{"formula": "the aqueous oxidation of the Si-H bond of Si(SiH3)3-H (a cluster model of silicon) by HO2⁻", "case": "3 further explicit waters, etchant at 1 mol/L, multistep oxidation", "xc": "DLPNO-CCSD(T)/CBS//B3LYP-D4 plus ωB97M-V/SMD solvation", "remark": "this method missed its lab check", "Gibbs energy barrier at 25 °C (largest rise from the reactants or any minimum reached first) [kJ/mol]": 77.6, "log10 of the Eyring rate per bond in s⁻¹ (25 °C, 1 mol/L of etchant)": -0.8}
{"formula": "wurtzite-structured Al0.67Sc0.33N(0001) thin film with zirconium (0001) top and bottom electrodes shorted together", "case": "monodomain film with 8 cation planes, chemically ordered with the minority cation in zigzag chains, lattice mismatch taken up by straining the hcp Zr", "xc": "RPBE on r2SCAN+rVV10 geometries", "remark": "the same calculation in r2SCAN+rVV10 missed its lab check; an interface reacted; a band edge may be pinned at the Fermi level; includes any change in the interface's bonding", "change in the electron barrier on polarization switching (pointing away from the electrode minus toward it) [eV]": -0.05}
{"formula": "amorphous InGaZnO4 of low density (5.53 g/cm³)", "case": "O atom (bonded to 2 Ga and 1 Zn; 2.95 Å from the defect) at an O vacancy holding two H (charge 0; as two H on metals; the missing O was bonded to 1 Ga and 2 Zn; nearest metals Zn at 1.7 Å, Ga at 2.2 Å, Zn at 2.6 Å, Zn at 3.3 Å and Ga at 3.7 Å)", "xc": "r2SCAN meta-GGA", "remark": "such values missed their lab check; a learned potential made the glass; includes a lasting rearrangement of the glass", "quadrupole coupling C_Q of ¹⁷O [MHz]": 5.52, "field-gradient asymmetry η": 0.55}
{"formula": "two-layer H-MoTe2 slab in parallel orientation shearing from AbA-BcB to AbA-CaC stacking order", "case": "ε_biaxial = -1%, registry given bottom first, anions in caps", "xc": "rev-vdW-DF2", "remark": "not checked against measurements", "lattice constant (fixed at the lone layer's with this strain) [Å]": 3.488, "change in the electrostatic potential step (vacuum above minus below) [mV]": 105.1, "switchable 2D polarization (half the magnitude of the change in the vertical dipole per area) [pC/m]": 0.465, "2D elastic constant C11 of one layer [N/m]": 95.8, "2D elastic constant C12 of one layer [N/m]": 20.5}
{"formula": "monoclinic HfO2(001)/amorphous SiO2 stack", "case": "Si atom (bonded to 1 H at 1.44 Å and 3 O at 1.61 to 1.64 Å; bonded to the added H; 1.5 Å into the amorphous SiO2 from the interface) at interstitial H (charge -1; 1.3 Å into the amorphous SiO2 from the interface) in a stack", "xc": "HSE06 ΔSCF", "remark": "atoms' shifts narrowly missed their lab check; one small model of the interface; the frozen core made Si's shifts 12% too large in test molecules", "core-level Si 2p binding-energy shift (relative to the mean line inside the amorphous SiO2 without the defect) [eV]": -1.89}
{"formula": "rutile SnO2", "case": "nitrogen on the oxygen site (N_{O}), charge +2, spin 1/2, about C1 symmetry, nucleus: Sn with 5 O at 2.02 to 2.06 Å and 1 N at 2.25 Å, 2.25 Å from the atom with the most spin", "xc": "PBEsol on HSE06 geometries", "remark": "this charge is never the stable one", "net spin on the atom (in its Voronoi cell) [electrons]": -0.003}
{"formula": "Rh(111) + 1.0 Cl nm⁻² (terrace)", "case": "etch step *Rh + *Cl → RhCl(g) (the Rh is an adatom, and takes Cl from the terrace), periodic surface cell, 0.99 nm² in area", "xc": "RPBE//r2SCAN+rVV10", "remark": "not checked against measurements; its electronic state is in doubt; r2SCAN+rVV10's magnetism here may be an artefact; the open-shell product is less sure", "reaction energy (to the separated products) [eV]": 2.97, "desorption energy of the gaseous product [eV]": 3.08}
{"formula": "second intermediate in the aqueous cleavage of the Si-O bond of Si(OH)2F-OSi(OH)3 (a cluster model of SiO2) by HF with acetic acid", "case": "3 further explicit waters, etchant at 1 mol/L, its parts already together, associative path; at this point: adduct", "xc": "ωB97M-V/SMD//B3LYP-D4", "Si-O Wiberg bond order (bond to the leaving group)": 0.37, "intrinsic atomic orbital charge on the central Si [e]": 1.99, "intrinsic atomic orbital charge on the leaving O [e]": -0.85}
{"formula": "the gas-phase reaction VO(OiPr)3 + NH3 → VO(NH2)(OiPr)2 + iPrOH", "xc": "PBE0-D3(BJ)", "magnitude of the transition state's imaginary frequency [cm-1]": 565, "N-H distance in the transition state (breaking bond) [Å]": 1.419, "V-O distance in the transition state (breaking bond) [Å]": 2.074, "O-H distance in the transition state (forming bond) [Å]": 1.089, "V-N distance in the transition state (forming bond) [Å]": 2.058}
{"formula": "BMe3 adsorbed on Si(100)-(2×1), with one OH and one H on each dimer, and every OH on the same side of the row", "case": "adsorbed without dissociation, 0.85/nm²", "xc": "RPBE-D3//r2SCAN+rVV10", "remark": "not checked against measurements", "adsorption energy (negative if bound) [eV]": -0.37}
{"formula": "α-cristobalite SiO2(101) with 4.9 single silanols per nm²", "case": "S atom (in a molecule with no bond to the surface; bonded to H and C; accepting an H bond from O) of intact adsorbed PhSH, coverage 0.61 per nm²", "xc": "r2SCAN+rVV10", "bond length S-H [Å]": 1.35, "bond length S-C [Å]": 1.76, "hydrogen-bond length from H to its acceptor (accepted from O) [Å]": 2.53, "height above the adsorbate-free surface's top heavy atom [Å]": 2.2}
{"formula": "P42/nmc-phase HfO2 whose cation sites are 3.12% Ba and whose O sites are 1.56% vacant, the vacancies compensating the dopant", "case": "in-plane lattice fixed to the polar phase's (111) plane at -3% biaxial strain, most stable orientation of this phase, one Hf31BaO63 special quasirandom structure", "xc": "r2SCAN+rVV10", "remark": "this method missed its lab check; the tetragonal cell is distorted, and is tetragonal only on average", "mean static permittivity (at fixed strain)": 25.1, "static permittivity normal to the film (at fixed strain, with its fourfold axis at about 55° to the film's normal)": 29.1, "lowest principal static permittivity (at fixed strain)": 19.6, "middle principal static permittivity (at fixed strain)": 26.1, "highest principal static permittivity (at fixed strain)": 29.6}
{"formula": "gaseous SeMe(SiH3)", "case": "name: methyl(silyl)selenium", "xc": "ωB97X-D3(BJ)", "Se-C distance [Å]": 1.955, "Se-Si distance [Å]": 2.255, "C-Se-Si angle [degrees]": 95}
{"formula": "EtCOOH adsorbed on bare Cu(111)", "case": "adsorbed without dissociation, 1.14/nm²", "xc": "r2SCAN+rVV10", "net Bader charge on the adsorbate [e]": -0.03, "work function change on adsorption [eV]": -1.10}
{"formula": "the gas-phase reaction HfCl3(OtBu) → HfCl3 + OtBu", "xc": "a collision-limit estimate on ωB97M-V//PBE0-D3(BJ)", "remark": "not checked against measurements", "log10 of an upper bound on the high-pressure rate constant in s⁻¹ (200 °C)": -38.6, "log10 of an upper bound on the high-pressure rate constant in s⁻¹ (300 °C)": -28.5, "log10 of an upper bound on the high-pressure rate constant in s⁻¹ (400 °C)": -21.4}
{"formula": "gas-phase reaction NbF5 + H2O2 → Nb(OOH)F4 + HF", "xc": "ωB97M-V//ωB97X-D3(BJ)", "remark": "this method missed its lab check on transition metals' reaction enthalpies", "reaction enthalpy at 298 K [kJ/mol]": 11.0, "Gibbs energy of reaction at 100 °C and 1 bar [kJ/mol]": 18.7, "Gibbs energy of reaction at 200 °C and 1 bar [kJ/mol]": 20.5, "Gibbs energy of reaction at 300 °C and 1 bar [kJ/mol]": 22.2, "Gibbs energy of reaction at 400 °C and 1 bar [kJ/mol]": 23.8}